Calculated properties

Task: estimate the RPBE result for a single adsorbed ruthenium atom on (111)-oriented copper strained 1.5% in biaxial tension (remark: the same calculation in r2SCAN+rVV10 missed its lab check on metal adatoms).
Answer: adatom adsorption energy E_ads (gas-phase atom as zero, negative if bound) -2.724 eV

Task: estimate the r²SCAN+rVV10 result for a single Ta atom adsorbed on Ru(0001) with a monolayer of H in the fcc hollow sites (remark: this method missed its lab check on metal adatoms; the adatom is metastable, as it's lower once it enters or rearranges the surface).
Answer: adatom adsorption energy E_ads (gas-phase atom as zero, negative if bound) -5.863 eV

Q: What does DFT (PBEsol) give for a single Mo adatom on a monolayer of Mo adopting the in-plane lattice of W(110) (remark: the same calculation in r2SCAN+rVV10 missed its lab check on metal adatoms; the added element's arrangement is assumed)?
A: The adatom adsorption energy E_ads (gas-phase atom as zero, negative if bound) is -5.898 eV.